Calculated properties

Q: What does MACE-MPA-0 (machine-learned potential) give for Cr3Ge in Pm-3n (-1% uniaxial strain along [111])?
A: The volume is 12 Å^3/atom.

Task: estimate the r²SCAN result for TaNbVN3 in P3m1 (+0.5% biaxial strain in the (0001) plane).
Answer: volume 10 Å^3/atom